Computed values

LaYP2O8 [I-4m2], neutral O vacancy (site 1 of 2), 36-atom cell, from the pure elements by MACE-MPA-0 (machine-learned potential) → formation energy E_f 5.14 eV
PtPdGeSi [Pm], neutral Si vacancy (next to 2 Pd and 4 Pt), 32-atom cell, from the pure elements by DFT-r2SCAN (remark: doubtful: it includes the strain energy of another functional's geometry) → formation energy E_f 0.80 eV
KLaFeTaO6 [P4mm], neutral O vacancy (site 4 of 4), 30-atom cell, from the pure elements by DFT-PBEsol (remark: not the ground state) → formation energy E_f 3.48 eV
NbWS3Se, neutral Vac_W in a sheet, 36-atom supercell, elemental reference states by DFT-PBE → formation energy E_f 5.18 eV